Calculated properties

At the r²SCAN level, Ba3Rh4Zn2 [C2/m] shows a 5p-projected electron count per Ba site in the occupied bands of 6.0, a DOS-weighted average of E − EF over occupied Ba 5p states of -13.52 eV, a 4d-projected electron count per Rh site in the occupied bands of 8.8, a DOS-weighted average of E − EF over occupied Rh 4d states of -1.83 eV, a 3d-projected electron count per Zn site in the occupied bands of 10 and a DOS-weighted average of E − EF over occupied Zn 3d states of -7.08 eV.
At the r2SCAN+U shifted to the HSE06 gap level, MoP2O7 [C2] shows a calculated absorption onset relative to the band gap of 0.19 eV, a lowest photon energy with direct absorption coefficient α_dir ≥ 10 μm⁻¹ of 3.88 eV, a direct-transition absorption coefficient α(589 nm) of 2.0 per μm and a maximum theoretical PV efficiency for a 0.5-micrometer-thick absorber (direct absorption only) of 9.7 %.
According to r²SCAN, LiBa2AgO4 [P4/mmm] has a me* (DOS) of 1.8 m_e, a conduction band effective density of states Nc at 300 K of 6e+19 cm^-3, an energy offset of the second conduction band from the first of 3.55 eV, an effective mass (holes) of 1.9 m_e, a valence band DOS mass of 1.8 m_e and an effective DOS Nv (T = 300 K) of 6.2e+19 cm^-3.
At the r2SCAN+U level, RbK4Np3O12 [I4/mmm] shows a 5f-projected electron count per Np site in the occupied bands of 3.6, a VBM-referenced center of mass of the occupied Np 5f partial DOS of -1.61 eV, a 2p-projected electron count per O site in the occupied bands of 4.6 and a VBM-referenced center of mass of the occupied O 2p partial DOS of -2.12 eV.
According to r²SCAN, CoRhIr2 [I-4m2] has a N(EF) including spin-orbit coupling of 0.93 per eV per atom and an atomization energy per atom with SOC of 5.67 eV/atom.
According to r²SCAN, Ba9Ta2(N3)N9 [P-1] has a 5p-projected electron count per Ba site in the occupied bands of 5.9, a VBM-referenced center of mass of the occupied Ba 5p partial DOS of -12.47 eV, a 5d-projected electron count per Ta site in the occupied bands of 3.2, a VBM-referenced center of mass of the occupied Ta 5d partial DOS of -2.41 eV, a 2p-projected electron count per N site in the occupied bands of 4.2 and a VBM-referenced center of mass of the occupied N 2p partial DOS of -1.90 eV.
According to r²SCAN, UPu2S5 [Pnma] has a magnetization of 0.79 T and a spin polarization of the density of states at the Fermi level of 100 %.
At the r2SCAN with spin–orbit coupling level, KAg3F4 [Pm-3n] shows a spin-orbit-induced spin splitting in the valence band of 0.00 meV, a valence-band linear Rashba/Dresselhaus spin-splitting coefficient of 0.00 eV Å, a spin-splitting energy ΔE (CB) of 0.00 meV and a CB spin-splitting coefficient α of 0.00 eV Å.